Relaxed structures from a DFT study of these cases:
- S in place of one N atom in the top plane of the TiN(100) surface
- S in place of one N atom 2.1 Å below the TiN(100) surface
- S in place of one N atom 4.3 Å below the TiN(100) surface

They can include metastable forms, forms that only their symmetry keeps from distorting, and reference structures, such as a clean host or a free molecule. Many lattices were held, and may come from another functional. Learned potentials proposed many of the starting structures, and made any amorphous part.

A slab (47 N, 1 S and 48 Ti atoms), relaxed in rev-vdW-DF2 with the first 32 atoms held:
96
Lattice="8.4645 0 0 0 8.4645 0 0 0 24.1" pbc="T T F"
N 0 0 5.5
Ti 2.116 0 5.5
N 4.232 0 5.5
Ti 6.348 0 5.5
Ti 0 2.116 5.5
N 2.116 2.116 5.5
Ti 4.232 2.116 5.5
N 6.348 2.116 5.5
N 0 4.232 5.5
Ti 2.116 4.232 5.5
N 4.232 4.232 5.5
Ti 6.348 4.232 5.5
Ti 0 6.348 5.5
N 2.116 6.348 5.5
Ti 4.232 6.348 5.5
N 6.348 6.348 5.5
Ti 0 0 7.616
N 2.116 0 7.616
Ti 4.232 0 7.616
N 6.348 0 7.616
N 0 2.116 7.616
Ti 2.116 2.116 7.616
N 4.232 2.116 7.616
Ti 6.348 2.116 7.616
Ti 0 4.232 7.616
N 2.116 4.232 7.616
Ti 4.232 4.232 7.616
N 6.348 4.232 7.616
N 0 6.348 7.616
Ti 2.116 6.348 7.616
N 4.232 6.348 7.616
Ti 6.348 6.348 7.616
N 0 0.001 9.735
Ti 2.116 0 9.721
N 4.232 0 9.736
Ti 6.348 0 9.721
Ti 0 2.116 9.716
N 2.116 2.116 9.736
Ti 4.232 2.116 9.72
N 6.348 2.116 9.736
N 0 4.231 9.735
Ti 2.116 4.232 9.721
N 4.232 4.232 9.736
Ti 6.348 4.232 9.721
Ti 0 6.348 9.74
N 2.117 6.348 9.735
Ti 4.232 6.348 9.717
N 6.347 6.348 9.735
N 2.117 0.001 11.816
N 6.347 0.001 11.816
N 0 2.116 11.813
N 4.232 2.116 11.801
N 2.117 4.231 11.816
N 6.347 4.231 11.816
N 0 6.348 11.824
N 4.232 6.348 11.813
Ti 0 0.004 11.87
Ti 4.232 0.013 11.857
Ti 2.128 2.116 11.857
Ti 6.336 2.116 11.857
Ti 0 4.229 11.87
Ti 4.232 4.22 11.857
Ti 2.12 6.348 11.87
Ti 6.345 6.348 11.87
Ti 0 6.348 13.844
Ti 0 2.116 13.903
Ti 4.232 2.116 13.884
Ti 2.087 4.261 13.921
Ti 6.377 4.261 13.921
Ti 4.232 6.348 13.903
Ti 2.087 8.435 13.921
Ti 6.377 8.435 13.921
N 0 0 13.987
N 4.232 0.006 13.957
N 2.121 2.116 13.957
N 6.343 2.116 13.957
N 0 4.232 13.987
N 4.232 4.227 13.957
N 2.116 6.348 13.987
N 6.348 6.348 13.987
Ti 4.232 0.034 15.926
Ti 2.15 2.116 15.926
Ti 6.314 2.116 15.926
Ti 4.232 4.198 15.926
Ti 0 0.113 15.985
Ti 0 4.119 15.985
Ti 2.229 6.348 15.985
Ti 6.235 6.348 15.984
N 2.125 0.009 16.094
N 6.339 0.009 16.094
N 0 2.116 16.122
N 4.232 2.116 16.105
N 2.125 4.223 16.094
N 6.339 4.223 16.094
N 4.232 6.348 16.122
S 0 6.348 17.207

A slab (47 N, 1 S and 48 Ti atoms), relaxed in rev-vdW-DF2 with the first 32 atoms held:
96
Lattice="8.4645 0 0 0 8.4645 0 0 0 24.1" pbc="T T F"
N 0 0 5.5
Ti 2.116 0 5.5
N 4.232 0 5.5
Ti 6.348 0 5.5
Ti 0 2.116 5.5
N 2.116 2.116 5.5
Ti 4.232 2.116 5.5
N 6.348 2.116 5.5
N 0 4.232 5.5
Ti 2.116 4.232 5.5
N 4.232 4.232 5.5
Ti 6.348 4.232 5.5
Ti 0 6.348 5.5
N 2.116 6.348 5.5
Ti 4.232 6.348 5.5
N 6.348 6.348 5.5
Ti 0 0 7.616
N 2.116 0 7.616
Ti 4.232 0 7.616
N 6.348 0 7.616
N 0 2.116 7.616
Ti 2.116 2.116 7.616
N 4.232 2.116 7.616
Ti 6.348 2.116 7.616
Ti 0 4.232 7.616
N 2.116 4.232 7.616
Ti 4.232 4.232 7.616
N 6.348 4.232 7.616
N 0 6.348 7.616
Ti 2.116 6.348 7.616
N 4.232 6.348 7.616
Ti 6.348 6.348 7.616
N 0 0 9.741
Ti 2.116 0.007 9.717
N 4.232 0 9.741
Ti 6.348 0.009 9.722
N 2.116 2.116 9.739
Ti 4.241 2.116 9.722
N 6.348 2.116 9.742
Ti 8.455 2.116 9.722
N 0 4.233 9.741
Ti 2.116 4.225 9.717
N 4.232 4.233 9.741
Ti 6.348 4.223 9.722
N 2.116 6.348 9.689
Ti 4.239 6.348 9.717
N 6.348 6.348 9.739
Ti 8.457 6.348 9.717
Ti 2.116 6.348 11.682
N 2.116 0.006 11.83
N 6.348 0.002 11.826
N 4.235 2.116 11.826
N 8.462 2.116 11.826
N 2.116 4.226 11.83
N 6.348 4.23 11.826
N 4.238 6.349 11.83
N 8.458 6.348 11.83
Ti 2.116 2.116 11.852
Ti 6.348 2.116 11.869
Ti 0.003 4.235 11.871
Ti 4.229 4.235 11.871
Ti 6.348 6.348 11.852
Ti 0.003 8.461 11.871
Ti 4.229 8.461 11.871
Ti 2.116 0.169 13.943
Ti 0.006 2.116 13.936
Ti 4.226 2.116 13.936
Ti 2.116 4.063 13.943
Ti 6.348 4.238 13.936
Ti 4.401 6.348 13.943
Ti 8.295 6.348 13.943
Ti 6.348 8.459 13.936
N 4.234 0.001 13.998
N 8.463 0.001 13.999
N 2.116 2.116 13.979
N 6.348 2.116 13.988
N 4.233 4.231 13.999
N 8.463 4.231 13.998
N 6.348 6.348 13.979
S 2.116 6.348 14.066
Ti 0 0 15.986
Ti 4.232 0 15.986
Ti 2.116 2.116 15.996
Ti 6.348 2.116 15.967
Ti 0 4.232 15.986
Ti 4.232 4.232 15.986
Ti 6.348 6.348 15.996
N 6.348 0.011 16.139
N 4.243 2.116 16.139
N 8.453 2.116 16.139
N 6.348 4.221 16.139
N 2.116 0.011 16.207
N 2.116 4.221 16.207
N 4.243 6.348 16.207
N 8.453 6.348 16.207
Ti 2.116 6.348 16.301

A slab (47 N, 1 S and 48 Ti atoms), relaxed in rev-vdW-DF2 with the first 32 atoms held:
96
Lattice="8.4645 0 0 0 8.4645 0 0 0 24.1" pbc="T T F"
N 0 0 5.5
Ti 2.116 0 5.5
N 4.232 0 5.5
Ti 6.348 0 5.5
Ti 0 2.116 5.5
N 2.116 2.116 5.5
Ti 4.232 2.116 5.5
N 6.348 2.116 5.5
N 0 4.232 5.5
Ti 2.116 4.232 5.5
N 4.232 4.232 5.5
Ti 6.348 4.232 5.5
Ti 0 6.348 5.5
N 2.116 6.348 5.5
Ti 4.232 6.348 5.5
N 6.348 6.348 5.5
Ti 0 0 7.616
N 2.116 0 7.616
Ti 4.232 0 7.616
N 6.348 0 7.616
N 0 2.116 7.616
Ti 2.116 2.116 7.616
N 4.232 2.116 7.616
Ti 6.348 2.116 7.616
Ti 0 4.232 7.616
N 2.116 4.232 7.616
Ti 4.232 4.232 7.616
N 6.348 4.232 7.616
N 0 6.348 7.616
Ti 2.116 6.348 7.616
N 4.232 6.348 7.616
Ti 6.348 6.348 7.616
Ti 4.232 2.116 9.569
Ti 0 2.116 9.707
N 2.108 2.116 9.749
N 6.356 2.116 9.749
Ti 2.115 4.233 9.739
N 4.232 4.24 9.749
Ti 6.35 4.233 9.739
Ti 0 6.348 9.731
Ti 4.232 6.348 9.707
Ti 2.115 8.463 9.739
N 4.232 8.457 9.749
Ti 6.35 8.463 9.739
N 0 4.234 9.754
N 2.115 6.348 9.754
N 6.35 6.348 9.754
N 0 8.463 9.754
N 0 2.116 11.841
N 0 6.348 11.843
N 4.232 6.348 11.841
Ti 1.938 2.116 11.916
S 4.232 2.116 11.873
Ti 6.526 2.116 11.915
Ti 0 4.246 11.9
N 2.111 4.237 11.854
N 6.353 4.237 11.854
Ti 4.232 4.41 11.916
Ti 2.102 6.348 11.9
Ti 6.362 6.348 11.899
Ti 4.232 8.287 11.916
Ti 0 8.45 11.9
N 2.111 8.46 11.854
N 6.353 8.46 11.854
Ti 2.126 0.01 13.967
Ti 6.337 0.01 13.967
Ti 0 2.116 13.988
N 2.103 2.116 14.04
N 6.361 2.116 14.04
N 0 4.235 14.017
Ti 2.127 4.221 13.967
N 4.232 4.245 14.04
Ti 6.337 4.221 13.967
Ti -0.001 6.348 13.957
N 2.113 6.348 14.017
Ti 4.232 6.348 13.988
N 6.351 6.348 14.017
N -0.001 8.461 14.017
N 4.232 8.451 14.04
Ti 4.232 2.116 14.173
Ti 2.109 2.116 16.029
Ti 6.354 2.116 16.029
Ti -0.001 4.248 15.993
Ti 4.232 4.238 16.029
Ti 2.099 6.348 15.993
Ti 6.364 6.348 15.993
Ti -0.001 8.448 15.993
Ti 4.232 8.458 16.029
N -0.001 2.116 16.171
N 2.109 4.238 16.17
N 6.354 4.238 16.171
N -0.001 6.348 16.162
N 4.231 6.348 16.171
N 2.109 8.458 16.171
N 6.354 8.458 16.171
N 4.232 2.116 16.285
